Compound, Symmetry, System, Method, Remark, Result
BCo2, I4/mcm, at 600 kelvin, DFT (r2SCAN), "metallic, and in good metals electrons carry most of the heat; by PBEsol, their part is 49 W/(m K) at 300 K; the lattice part leaves out scattering by electrons, so may be too high", lattice thermal conductivity 6.8 W/(m·K); lattice thermal conductivity κl in the absence of isotopic disorder 6.8 W/(m·K); phonon thermal conductivity κph in grains of size 100 nm 5.1 W/(m·K); lattice component of thermal diffusivity 1.5 mm²/s; CV/V 4.56 MJ/(m³ K); heat-capacity-weighted mean anharmonic linewidth relative to frequency (%) 7.0
PrZnSbO, P4/nmm, -, DFT (r2SCAN), -, average phonon frequency of the Pr atoms 126 cm^-1; average phonon frequency of the Zn atoms 120 cm^-1; average phonon frequency of the Sb atoms 110 cm^-1; average phonon frequency of the O atoms 374 cm^-1